YSc2N3 (yttrium scandium nitride) (space group C2/m, #12), neutral Sc vacancy (site 1 of 3), 24-atom cell / DFT (LDA) (remark: doubtful: the moment doesn't fit the electron count, so bands are partly filled on this k-mesh) / net μ_spin per cell: 1.554 μB / maximum atom-resolved spin moment: 0.172 μB
rock-salt niobium carbide, neutral C vacancy, 32-atom cell / SCAN / D(E) averaged from about 0.4 eV below to about 0.4 eV above EF: 0.367 states/eV per atom